{"compound": "KO2Rb", "space_group": "C2/c, No. 15", "system": "temperature: 300", "method": "Boltzmann equation in PET-MAD, on a structure that the potential relaxed and DFT didn't", "share of the lattice thermal conductivity that is tunnelling between modes at 300 K by the Boltzmann equation in a learned potential [%]": 16, "share of the heat-carrying phonons' scattering that is by four-phonon collisions at 300 K by the Boltzmann equation in a learned potential [%]": 15, "free path beyond which half of the heat is carried at 300 K by the Boltzmann equation in a learned potential [nm]": 8.5}